r²SCAN run on Cs3ScSi2O6F2 (P-3m1) finished: density = 4.43 g/cm^3, formation energy with respect to competing phases = 51 meV/atom, cohesive energy (E_coh) = 5.45 eV per atom